First-principles data

HISS predicts that V_O + N near the interface of a-SiO2 on a-InGaZnO4 (1.2 Å into the a-InGaZnO4 from interface 2) (remark: one site in one model; the defect moves or rebonds away from this site; includes a wider rearrangement of the stack; an unsure charge correction; the same calculation in HSE06 missed its lab check) has an ε(+5/+4) − E_VBM, a-InGaZnO4 of 1.75 eV.
HSE06 gives interstitial O atom in the vicinity of the a-HfO2/a-InGaZnO4 interface (position 0.0 Å into a-HfO2 from interface 1, 2 O nearest neighbours at charge +2, 1 Ga + 1 Hf + 1 Zn nearest neighbours at charge -2) (remark: one site in one model; one charge is only metastable; includes a wider rearrangement of the stack; the defect moves or rebonds away from this site; this method missed its lab check) an ε(0/-1) − E_VBM, a-InGaZnO4 of 3.12 eV, a trap level (0/-1) below EC of a-InGaZnO4 of -0.50 eV, an ε(0/-1) − E_VBM, a-HfO2 of 2.86 eV and a trap level (0/-1) below EC of a-HfO2 of 2.70 eV.